Computed values

| crystal | system | functional | remark | result |
|---|---|---|---|---|
| clean Si(001)-(2×1) | reaction GeH3CH3(g) → GeH2CH3* + H* (dissociative adsorption) at neighbouring atoms of two dimers in one row (bare Si and bare Si), surface cell area 2.36 nm² | RPBE//r²SCAN+rVV10 | not checked against measurements | adsorption energy before reaction (negative if bound) -0.08 eV; reaction energy (from the separated reactants to the product, at the best site found) -1.32 eV |
| α-cristobalite SiO2(101) terminated by 4.9 non-geminal single silanol groups per nm² | reaction O-AlMe(OiPr)* + O3 → O-Al(OiPr)(OOOMe)* (oxidant's insertion; following O-H* + AlMe2(OiPr) → O-AlMe(OiPr)* + CH4; the grafted Al is bonded to one O and one OH of the surface), surface cell area 1.63 nm² | rev-vdW-DF2//r²SCAN+rVV10 | not checked against measurements | adsorption energy before reaction (negative if bound) -0.24 eV; reaction energy (from the separated reactants to the product) -3.19 eV |
| Si(001)-(2×1):Cl with a single Ge atom directly beneath the reaction site | reaction H2(g) + Cl* → H* + HCl(g) (exchange with a surface group; the two bonds swap partners) at a surface Si atom, surface cell area 2.36 nm² | r²SCAN+rVV10 | not checked against measurements | adsorption energy before reaction (negative if bound) -0.03 eV; reaction energy (from the separated reactants to the separated products) 0.79 eV; reaction energy (from the separated reactants to the adsorbed products, before desorption) 0.65 eV; desorption energy of the gaseous product 0.14 eV |
| (111) face of germanium capped with hydrogen atoms | reaction Si2H6(g) + H* → SiH3* + SiH4(g) (exchange with a surface group; the molecule's Si atom gives one of its own H atoms to the leaving group, and takes the surface's) at a surface Ge atom, surface cell area 1.25 nm² | ωB97M-V//r²SCAN+rVV10 with a CCSD(T) cluster correction | not checked against measurements | adsorption energy before reaction (negative if bound) -0.28 eV; reaction energy (from the separated reactants to the separated products) -0.50 eV; reaction energy (from the separated reactants to the adsorbed products, before desorption) -0.69 eV; desorption energy of the gaseous product 0.19 eV |
| fluorinated α-Al2O3(0001), with 15.3 F per nm² | ligand transfer F* + CCl4 → Cl* + CFCl3, which hands Cl to a top Al atom (originally bonded to 3 O and 3 F), 1.37 nm² cell | RPBE//r²SCAN+rVV10 | not checked against measurements | adsorption energy before reaction (negative if bound) 0.18 eV; reaction energy (from the separated reactants to the separated products, in the surface's lowest form found) 1.08 eV |
| β-Si3N4(0001) with 6.0 × 10¹⁴ NH2/cm² and 6.0 × 10¹⁴ NH/cm² | etch step (*N)2(*NH)Si(SH) + HF(g) → (*N)2(*NH)SiF + H2S(g) (HF replacing SH), 1.50 nm² supercell | HSE06-D3(BJ)//r²SCAN+rVV10 | not checked against measurements | adsorption energy before reaction (negative if bound) -0.45 eV; reaction energy (from the separated reactants to the separated products) -0.71 eV; reaction energy (from the separated reactants to the adsorbed products, before desorption) -1.04 eV; desorption energy of the gaseous product 0.32 eV |
| H-covered 4H-SiC(11-20) | reaction NH2(g) + H* → NH3(g) (abstraction by a radical) at a surface Si atom, surface cell area 1.07 nm² | HSE06-D3(BJ)//r²SCAN+rVV10 | not checked against measurements | adsorption energy before reaction (negative if bound) -0.20 eV; reaction energy (from the separated reactants to the separated products) -0.92 eV; reaction energy (from the separated reactants to the adsorbed products, before desorption) -1.15 eV; desorption energy of the gaseous product 0.23 eV |
| (10-10) face of AlN with one F adsorbed on each topmost Al site and one H on each topmost N site | etch step *NH + HBr(g) → Br (on 1 Al) + *NH-H (HBr splitting its H-Br bond), 0.93 nm² supercell | HSE06-D3(BJ)//r²SCAN+rVV10 | not checked against measurements | adsorption energy before reaction (negative if bound) -0.46 eV; reaction energy (from the separated reactants to the product) 1.57 eV |